Calculated properties

Crystal  Space group  System  Functional  Result
NbMoO4  Pca21  -  r2SCAN+U  formation energy per atom -2.54 eV per atom
NiIn₂O₅  No. 2  -  r2SCAN+U  formation energy per atom -1.44 eV per atom
C14 Laves phase NbFe₂  No. 194  -  r2SCAN+rVV10  modulus of rigidity 95 GPa; Young's modulus of elasticity 243 GPa
ZnMnGeO₄  No. 62  -  r2SCAN+U+rVV10  bulk modulus B 133 GPa
NbGe₅  No. 3  -  r²SCAN  theoretical density 6.36 g/cm3; decomposition energy (negative if stable) 189 meV per atom; crystal binding energy relative to isolated atoms 4.28 eV per atom; DOS at E_F 0.29 per eV per atom
Sc₄ZrN₂  No. 71  -  r²SCAN  magnetization M 0.00 μB per atom
Cu₂NiIn  No. 63  -  r²SCAN  magnetization M 0.00 μB per atom
Ni₃(AsO₄)₂  No. 166  -  r2SCAN+U  first-stage gravimetric O₂ release capacity 4.0 %
K₉Sr₂Si₃O₁₂(NO₃)  No. 146  -  HSE06  calculated energy gap 2.64 eV
InMoN2  P63/mmc  -  r²SCAN  formation energy per atom -0.08 eV per atom
Ba₄TiIr₂O₁₂  No. 186  -  HSE06  calculated E_g^dir 1.92 eV
CrAsO4  I41md  -  r2SCAN+U  theoretical density 5.51 g/cm3
Rb₆Ti₇Te₁₄  No. 148  double counting: fixed, bands: r2scan, kelvin: 600  r2SCAN+DMFT at 600 K with a fixed double counting, paramagnetic  DMFT spectral gap in the paramagnetic state 0.0 eV; maximum single-axis long-lived local moment of the paramagnetic phase from DMFT 0.75 Bohr magnetons; maximum DMFT instantaneous local moment √⟨m_z²⟩ 1.59 Bohr magnetons
InWN₃  No. 166  -  HSE06  calculated energy gap 2.75 eV
Ti₃O₅  No. 36  -  r2SCAN+U  max. atomic moment 0.64 Bohr magnetons; J_s 0.00 T; energy change from FM to the most stable non-FM ordering -9.5 meV per magnetic atom
AsTeF  No. 3  -  r2SCAN+rVV10  magnetization M 0.00 μB per atom
Sc₂Ge₂Te₅  No. 11  -  r2SCAN+rVV10  V/N 29.3 Å³/atom
Ti₂V₃N₅  No. 12  -  r²SCAN  formation energy per atom -1.55 eV per atom
Ca₃NbO₅  No. 14  -  r²SCAN  formation energy per atom -3.10 eV per atom
O1-NiO2  P-3m1  -  r²SCAN  modulus of rigidity 43 GPa; Young's modulus of elasticity 106 GPa
norbergite (Mg₃SiO₄F₂)  -  -  HSE06  calculated energy gap 7.19 eV
NbCrCo2  P4/mmm  -  r²SCAN  V/N 13.2 Å³/atom
MgNiFeRuO₆  No. 146  -  r²SCAN  theoretical density 5.53 g/cm3; decomposition energy (negative if stable) 32 meV per atom; crystal binding energy relative to isolated atoms 5.07 eV per atom
KAl₂TaO₆  No. 12  -  a learned potential, on a structure that the potential relaxed and DFT didn't  MLIP-relaxed volume (no DFT relaxation) 10.78 Å³/atom; E_f (MLIP energy and geometry, not DFT-relaxed) -3.171 eV per atom; machine-learned force field energy above the hull of competing phases (MLFF-optimised geometry, not optimised by DFT) 47 meV per atom
Ga₂HfO₅  No. 2  -  r²SCAN  formation energy per atom -2.63 eV per atom
HfW₄C₅(10-12) surface  No. 194  -  r²SCAN  surface energy 3.33 J m⁻²
Rb₃AsTeS₃(010) surface  No. 62  -  r²SCAN  surface energy 0.19 J m⁻²
Cd₂TeSe  No. 115  -  r2SCAN+rVV10  V/N 31.4 Å³/atom
Co₃Ni₃Cu  No. 166  -  r²SCAN  formation energy per atom 0.05 eV per atom
Sc₂Ir₂B  No. 38  -  r²SCAN  theoretical density 11.12 g/cm3; decomposition energy (negative if stable) 142 meV per atom; crystal binding energy relative to isolated atoms 6.58 eV per atom; DOS at E_F 0.44 per eV per atom
SrZrNSF  No. 38  -  r²SCAN  formation energy per atom -2.71 eV per atom
ZrMoO₅  No. 19  -  r2SCAN+rVV10  formation energy per atom -2.75 eV per atom